MgCuAs (P63mc), (11-20) surface, 8.2 Å film by hybrid DFT (HSE06) => ionisation energy 4.09 eV
Ba2BiNbO6 (R-3), neutral Ba vacancy, 30-atom cell by DFT (PBEsol) => calculated E$_{gap}$ (HOMO-LUMO) 0.381 eV
YRu4P2 (P42/mnm), (001) surface, 3.7 Å film by DFT (r2SCAN) => density of electronic states g(E) within roughly 0.2 eV on either side of the Fermi level 1.003 states/eV per atom
In$_{3}$Y$_{10}$Te$_{3}$ (P$\bar{6}$2m, #189), substitutional sulfur on the tellurium site, 1 of 6 replaced by hybrid DFT (HSE06) => density of electronic states g(E) within roughly 0.4 eV on either side of the Fermi level 0.537 states/eV per atom
Bi$_{3}$Se$_{4}$ (R$\bar{3}$m, #166), substitutional germanium on the bismuth site (site 2 of 2), 1 of 12 replaced by rVV10 (remark: doubtful) => density of electronic states g(E) within roughly 0.4 eV on either side of the Fermi level 0.368 states/eV per atom
Zr$_{4}$ScN$_{4}$(001) slab (I4/m, #87), 4.5-Å-thick slab by hybrid DFT (HSE06) => calculated bandgap energy 0.00 eV
ordered LaP$_{0.8}$As$_{0.2}$(100) slab (Immm, #71), 8.5-Å-thick slab by HISS+SOC (remark: doubtful: this k-mesh is coarse for a metal) => CBM depth below vacuum 2.99 eV
BiSn$_{5}$In$_{2}$Ni$_{4}$ (P$\bar{4}$2m, #111) by PET-OMat-S (machine-learned potential) => bulk modulus 74 GPa
Ni$_{3}$C (R$\bar{3}$c, #167), substitutional tantalum on the nickel site, 1 of 24 replaced by DFT (PBEsol) => density of electronic states g(E) within roughly 0.4 eV on either side of the Fermi level 0.599 states/eV per atom
GaBNP, substitutional zinc on the gallium site in a sheet, 1 of 8 replaced by hybrid DFT (HSE06) (remark: doubtful: it includes the strain energy of another functional's geometry) => energy of substitution 1.63 eV
Ca2CdI6 (P-31m) by DFT (LDA) => harmonic mean of the directional hole effective masses 0.793 m₀
TlOsO$_{3}$ (R$\bar{3}$, #148) by hybrid DFT (HSE06) (remark: doubtful: it includes the strain energy of another functional's geometry) => enthalpy of formation -0.74 eV/atom
InAgSeTe (R3m, #160) by MACE-MPA-0 (machine-learned potential) => frequency of the lowest Γ-point optical mode (negative values denote imaginary frequencies) 30.12 cm-1
AlZn$_{3}$Cu$_{4}$Ca$_{2}$ (P$\bar{4}$m2, #115), substitutional gallium on the aluminum site, 1 of 4 replaced by r2SCAN+rVV10 => density of electronic states g(E) within roughly 0.4 eV on either side of the Fermi level 0.428 states/eV per atom
Ga$_{6}$P$_{3}$As$_{2}$Sb (Pmm2, #25), neutral gallium-site vacancy (site 1 of 6), simulation box of 24 atoms by DFT (PBEsol) (remark: doubtful) => net spin magnetic moment per cell 0.238 μ_B, largest atomic spin magnetic moment 0.039 μ_B
InTl$_{5}$S$_{4}$ (C2/m, #12) by HLE17 => harmonic mean of the directional hole effective masses 0.719 m₀
Sb$_{3}$AsS$_{6}$ (P2$_{1}$/m, #11), two-dimensional (2D) nanosheet, layer count 1 by HSEsol => calculated lowest direct band-gap energy E$_{dir}$ 1.537 eV
Al$_{2}$S$_{3}$ (I4$_{1}$md, #109) by hybrid DFT (HSE06) => calculated bandgap energy 4.25 eV [lab value: Al2S3 (P61): band gap = 4.1 eV]
ordered CoTeCl$_{0.5}$Br$_{0.5}$ (Pmm2, #25), neutral tellurium antisite on the cobalt site (next to 2 Br and 4 Te), 24-atom supercell, elemental reference states by hybrid DFT (HSE06) (remark: doubtful: it includes the strain energy of another functional's geometry) => formation energy E$_{f}$ 1.66 eV
V$_{3}$C$_{2}$(010) slab (Cmcm, #63), 18.6-Å-thick slab by vdW-DF3-opt1 => density of electronic states g(E) within roughly 0.2 eV on either side of the Fermi level 0.579 states/eV per atom
TaKO$_{3}$ (C2/c, #15), substitutional calcium on the potassium site, 1 of 8 replaced by DD-r2SCANH => calculated width of the largest electronic gap close to E$_{F}$ 3.645 eV, calculated E$_{gap}$ (HOMO-LUMO) 3.032 eV, net spin magnetic moment per cell 1 μ_B, largest atomic spin magnetic moment 0.222 μ_B [lab value: undoped TaKO3 (perovskite, Pm-3m): band gap = 3.5 eV (approximate)]
AlWMo$_{2}$Nb$_{2}$ (Cm, #8) by PET-OMat-S (machine-learned potential) => S-wave velocity of the polycrystalline material 2.521 km/s, θ$_{D}$ from elastic constants 330.7 K
Mo$_{5}$Ta$_{2}$ (R$\bar{3}$m, #166), neutral molybdenum-site vacancy (next to 2 Mo and 6 Ta), simulation box of 28 atoms by DFT (r2SCAN) => mean outward displacement of first-shell atoms from the defect site -0.053 Å, largest displacement of a host atom 0.060 Å
PtSn$_{2}$TiSe$_{8}$ (P3m1, #156), neutral tin-site vacancy (site 2 of 2), simulation box of 36 atoms by B3LYP (remark: doubtful: the moment doesn't fit the electron count, so bands are partly filled on this k-mesh) => calculated E$_{gap}$ (HOMO-LUMO) 0.000 eV, net spin magnetic moment per cell 1.5 μ_B, largest atomic spin magnetic moment 0.193 μ_B
In$_{2}$S$_{2}$Se, two-dimensional (2D) nanosheet by PBEsol+D3 => CBM depth below vacuum 5.85 eV
Fe6Ni8AlGa (Cmmm) by DFT (PBEsol) => average distance from Al to its 12 nearest neighbors 2.502 Å
Sn$_{2}$Al$_{3}$PtCa$_{3}$ (P$\bar{6}$2m, #189) by PET-MAD-S 1.6 (machine-learned potential) => shear modulus (VRH average) 41.18 GPa, VRH Young's modulus 101.2 GPa, elastic stiffness c11 100.8 GPa, elastic stiffness c12 31.69 GPa, elastic stiffness c13 45.34 GPa, elastic stiffness c33 116.8 GPa
Sc$_{5}$SiSe$_{4}$(100) slab (I4/m, #87), 8.6-Å-thick slab by HSEsol => density of electronic states g(E) within roughly 0.2 eV on either side of the Fermi level 0.387 states/eV per atom
NiRu$_{3}$(11$\bar{2}$0) slab (P$\bar{6}$m2, #187), 4.0-Å-thick slab by HISS => workfunction 4.31 eV
Cs5Nb2S4Br9 (Immm), neutral H interstitial, 40-atom cell by DFT (r2SCAN) => net spin magnetic moment per cell 1 μ_B, largest atomic spin magnetic moment 0.405 μ_B
InZn$_{3}$Pd$_{4}$La$_{2}$ (P$\bar{4}$m2, #115), neutral palladium-site vacancy (site 2 of 3), simulation box of 30 atoms by DFT (PBEsol) => density of electronic states g(E) within roughly 0.4 eV on either side of the Fermi level 0.584 states/eV per atom
V6Ga2CN (C2/m) by SevenNet-l3i5 (machine-learned potential) => S-wave velocity of the polycrystalline material 3.207 km/s, θ$_{D}$ from elastic constants 466.6 K